Calculated properties

We ran DFT-HSE06 on a (110) thin film of Al5Ni2Pt2Rh (approximately 8 Å thick, indexed in the ordered unit cell, with Ir on the outermost Pt sites) and found that its calculated band gap Eg is 0.0 eV.
We ran PET-MAD-S 1.6 (machine-learned potential) on monoclinic CTaZr [C2/m, monoclinic] (remark: doubtful: the cell is unstable against strain in DFT) and found that its bulk modulus is 166 GPa.
When cubic GeRh2Zn [Fm-3m, cubic] is calculated with r2SCAN+D3(BJ)-ATM, the volume per atom is 13 Å³/atom.
When a neutral Te interstitial in Y6RhTe2 [P31m] (27-atom cell) is calculated with DFT-r2SCAN, the density of states N(E) averaged over approximately EF ± 0.4 eV is 0.741 states/eV per atom.
When the trigonal Co3MoSi5(11-20) surface [P3m1, trigonal] (3.8-Å-thick slab) is calculated with DFT-PBEsol, the specific surface energy is 2.2 J/m2.
We ran DFT-r2SCAN on the tetragonal AlV8(110) surface [I4/mmm, tetragonal] (12.6-Å-thick slab) and found that its average distance from each atom to its closest neighbor is 2.508 Å, its film thickness (nucleus to nucleus) is 10.56 Å and its shortest interatomic distance is 2.444 Å.
When monoclinic Al4GaInSb6 [Cm, monoclinic] is calculated with PET-OMAD-S (machine-learned potential), the volume per atom is 30 Å³/atom.
We ran DFT-r2SCAN on MgZnSeTe [R3m] and found that its a-axis length is 4.279 Å and its lattice parameter c is 20.91 Å.
When the (110) surface of Co2Pt [I4/mmm] (3.7 Å film) is calculated with DFT-r2SCAN, the magnetic moment is 1.5 μB/atom.
We ran rev-vdW-DF2 on monoclinic Cl2H4MnO2 [C2/m, monoclinic] (remark: not the ground state) and found that its magnetic moment is 0.6 μB/atom.
When hexagonal FeGeNi [P-62m, hexagonal] is calculated with DFT-r2SCAN, the volume per atom is 13 Å³/atom.
We ran DFT-HSE06 on monoclinic iridium diphosphide (IrP2) [P2_1/c, monoclinic] and found that its median optical excitation energy is 5.411 eV.
When Pd replacing Au in monoclinic Au2CaMg2 [P2/m, monoclinic] (site fraction 1/12) is calculated with r2SCAN+rVV10, the density of states N(E) averaged over approximately EF ± 0.4 eV is 0.422 states/eV per atom.
When a neutral missing Li atom in cubic AlIrLiNb [F-43m, cubic] (32 atoms per supercell, pure elements as reference) is calculated with DFT-PBEsol (remark: doubtful), the formation enthalpy is 0.9 eV.
We ran r2SCAN+SOC on the (11-20) surface of HfTaB4 [P6/mmm] (7.8 Å film) and found that its specific surface energy is 2.9 J/m2.
We ran DFT-r2SCAN on hexagonal Ag2PdSn [P-6m2, hexagonal] and found that its density of states N(E) averaged over approximately EF ± 0.4 eV is 0.452 states/eV per atom.
We ran DFT-HSE06 on a neutral missing Sn atom (6-fold site) in orthorhombic Sn2SrTe3 [Pmc2_1, orthorhombic] (24 atoms per supercell, pure elements as reference) (remark: doubtful: it includes the strain energy of another functional's geometry) and found that its formation enthalpy is 1.0 eV.
We ran DFT-PBEsol on In replacing Si in tetragonal dihafnium silicide (Hf2Si) [I4/mcm, tetragonal] (site fraction 1/8) and found that its substitution energy is 2.5 eV.
We ran HSE06+D3 on a 2D slab of monoclinic Hf3Se10Zr2 [C2/m, monoclinic] (2-layer) and found that its average distance from each atom to its closest neighbor is 2.666 Å, its geometric thickness (center to center of the outermost atoms) is 9.488 Å and its average layer-to-layer distance is 6.340 Å.
When Zn substituting for Cu (6-fold site) in LaCu7O12 [Im-3] (1 in 14) is calculated with DFT-PBEsol, the substitution energy is -1.2 eV.
We ran DFT-PBEsol on the (0001) surface of Sc2Te3 [R-3c] (9.9 Å film) and found that its ionisation energy is 5.3 eV.
We ran DFT (LDA) on Au substituting for Ag (site 4 of 5) in Ag5Al7 [Pm] (1 in 10) (remark: doubtful: it includes the strain energy of another functional's geometry) and found that its substitution energy is -0.6 eV.
We ran DFT-HSE06 on a neutral missing Mo atom in monoclinic MoTa3W2 [Pm, monoclinic] (36 atoms per supercell) and found that its density of states N(E) averaged over approximately EF ± 0.4 eV is 0.679 states/eV per atom.
Experimentally, CaSe (Fm-3m) has a density of 3.8 g/cm³. When hexagonal calcium selenide (CaSe) [P6_3/mmc, hexagonal] is calculated with DFT-HSE06, the theoretical density is 3.078 g/cm³, the average distance from each atom to its closest neighbor is 2.899 Å and the average distance between Ca and its 4 nearest neighbours is 2.910 Å.